{"compound": "CrSn2F11", "space_group": "Iba2", "method": "r²SCAN+U", "effective mass of electrons [mₑ]": 4.20}